DFT results

- CoCl2(ads) → CoCl(ads) + Cl(ads) over Cl-precovered (8.5 per nm²) Co/Si-terminated CoSi(100), lateral cell area: 1.17 nm²: harmonic transition-state theory on optB88-vdW//rev-vdW-DF2 (remark: the same calculation in rev-vdW-DF2 missed its lab check on clean surfaces' barriers; the surface itself rearranges; the layer rearranges into a higher form than its reference, and a lower one may exist; an adsorbed state may be short-lived; the barrier may be too high, as the path starts above the reactants' lowest state; only an estimate, as no saddle converged) log10 of the forward rate constant in s⁻¹ (200 °C) 0.8, log10 of the forward rate constant in s⁻¹ (300 °C) 2.8, log10 of the forward rate constant in s⁻¹ (400 °C) 4.2